Computed values

r2SCAN+rVV10//rev-vdW-DF2 gives H(ads) on Ru(0001) with an existing CN coverage of 3.9 nm⁻² (simulation cell of 1.02 nm² in the surface plane) (remark: the same calculation in rev-vdW-DF2 missed its lab check on clean surfaces) a formation energy referenced to gas-phase H₂ of -0.58 eV and a ΔE_ads relative to the clean surface (positive = weaker adsorption) of 0.15 eV.
rev-vdW-DF2 predicts that CH₃CH₂C(O)CHCHCHCH on the (110) surface of molybdenum (remark: this method missed its lab check) has a formation energy w.r.t. CH₄(g) + H₂O(g) + H₂(g) of 3.84 eV.
optB88-vdW//rev-vdW-DF2 predicts that CHCHCHCCHCHO on the (111) surface of iridium (remark: the same calculation in rev-vdW-DF2 missed its lab check) has a formation energy w.r.t. CH₄(g) + H₂O(g) + H₂(g) of 5.72 eV.
r2SCAN+rVV10//rev-vdW-DF2 gives Sc(CH3C(O)CHC(CH2)O)(acac)2 adsorbed on Al/Sc-terminated Al3Sc(111) (acac: acetylacetonate) (remark: the same calculation in rev-vdW-DF2 missed its lab check) a formation energy relative to Sc(s), CH₄(g), H₂O(g) and H₂(g) of 9.06 eV.